DFT results

| Crystal | System | Functional | Remark | log10 of the rate constant in s⁻¹ from the adsorbed state at 800 °C | log10 of the rate constant in s⁻¹ from the adsorbed state at 1000 °C |
|---|---|---|---|---|---|
| H-covered Si(111) | reaction SiCl2(g) + H* → SiHCl2* (insertion in a surface bond) at a surface Si atom, 1.15 nm² cell | transition-state theory on rev-vdW-DF2//r2SCAN+rVV10 | not checked against measurements | 9.6 | 10.0 |